Simulation summary

| formula | space group | system | theory | result |
|---|---|---|---|---|
| Nb2W5 | No. 166 | -0.5% biaxial strain in the (0001) plane | DFT (LDA) | density of states within about 0.2 eV of the Fermi energy 0.413 states/eV per atom |
| half-Heusler MgAuSn | - | - | DFT-PBEsol | density of states within about 0.2 eV of the Fermi energy 0.342 states/eV per atom; mean Fermi velocity ⟨vF⟩ 10.06 10⁵ m/s |
| Zr2CoSi2 | C2/m | +1.6% uniaxial strain along [010], other dimensions held | DFT (LDA) | density of states within about 0.2 eV of the Fermi energy 0.731 states/eV per atom |
| NbTi2SiC4 | No. 156 | - | TM | density of states within about 0.2 eV of the Fermi energy 0.459 states/eV per atom |
| Sc2PBi | P63/mmc | +1.5% biaxial strain in the (11-20) plane, other dimensions held | r²SCAN+SOC | density of states within about 0.2 eV of the Fermi energy 0.478 states/eV per atom; elastic strain energy 5.891 meV per atom; average in-plane stress (tensile positive) 2.673 GPa |
| BaVN2 | No. 129 | - | HISS | density of states within about 0.2 eV of the Fermi energy 0.512 states/eV per atom |
| Y2CuAgC | No. 123 | - | DFT-r2SCAN | density of states within about 0.2 eV of the Fermi energy 0.691 states/eV per atom |
| Sc4CS3 | No. 65 | - | DFT-HSE06 | density of states within about 0.2 eV of the Fermi energy 0.248 states/eV per atom; VRH shear modulus G 84.41 GPa; polycrystalline Young's modulus (Hill) 203.9 GPa; Hill-averaged Poisson ratio 0.208; longitudinal wave speed cL in a polycrystal 7.916 km/s; polycrystalline shear wave velocity 4.808 km/s |
| PtNi2Si4 | No. 166 | at 3 GPa | DFT-r2SCAN | density of states within about 0.2 eV of the Fermi energy 0.252 states/eV per atom |
| ZrAgIn | No. 194 | - | HSE12s | density of states within about 0.2 eV of the Fermi energy 0.592 states/eV per atom |
| Sc2SeS | No. 160 | - | optB88-vdW | density of states within about 0.2 eV of the Fermi energy 0.238 states/eV per atom; mean Fermi velocity ⟨vF⟩ 2.624 10⁵ m/s |
| Be5Ti | No. 191 | - | optPBE-vdW | density of states within about 0.2 eV of the Fermi energy 0.334 states/eV per atom; VRH shear modulus G 127.0 GPa; polycrystalline Young's modulus (Hill) 283.9 GPa; C11 269.7 GPa; C12 64.79 GPa; C13 39.31 GPa |
| TaRhPt2 | No. 123 | - | MS-PBEl | density of states within about 0.2 eV of the Fermi energy 0.268 states/eV per atom; mean Fermi velocity ⟨vF⟩ 3.607 10⁵ m/s |
| VRuCoSi3 | R3m | at 3 GPa | DFT (LDA) | density of states within about 0.2 eV of the Fermi energy 0.719 states/eV per atom |
| ZrNbRu2 | No. 225 | - | TM | density of states within about 0.2 eV of the Fermi energy 0.874 states/eV per atom; mean Fermi velocity ⟨vF⟩ 3.581 10⁵ m/s |
| Sr2Ag3In | No. 8 | at 1 GPa | DFT-HSE06 | density of states within about 0.2 eV of the Fermi energy 0.480 states/eV per atom |